Simulation summary

1. ZnInSnSe4 [Imma], 119Sn Mössbauer spectrum: r2SCAN+rVV10 isomer shift against CaSnO3 or SnO2 (Sn) 2.71 mm/s, quadrupole splitting (Sn) -0.08 mm/s, field gradient Vzz (Sn) 0.95 ×10²¹ V/m², field gradient's asymmetry (Sn) 0.44
2. rhombohedral CoGeO3 (cobalt metagermanate) [R-3, rhombohedral]: r2SCAN+U energy above hull 4 meV/atom, density 6.03 g/cm³
3. orthorhombic TiNi2Cu2 [Immm, orthorhombic]: DFT-r2SCAN field gradient Vzz (Ti) -1.56 ×10²¹ V/m², field gradient's asymmetry (Ti) 0.72, quadrupole coupling size (Ti) 9.32 MHz, highest NQR line (Ti) 1.89 MHz, field gradient Vzz (Ni) -5.16 ×10²¹ V/m², field gradient's asymmetry (Ni) 0.07
4. tetragonal SrY3Mg4 [P4/mmm, tetragonal]: DFT-r2SCAN interband ε2 (0.5 eV) 47, interband ε2 (0.75 eV) 26, interband ε2 (1 eV) 19, interband ε2 (1.25 eV) 19, interband ε2 (1.5 eV) 18, interband ε2 (2 eV) 14